Calculated properties

| Compound | Space group | Theory | Average distance between each Zn atom and its closest neighbour [Å] |
|---|---|---|---|
| Mg3ZnO2S2 | Pmm2 | DFT-HSE06 | 2.057 |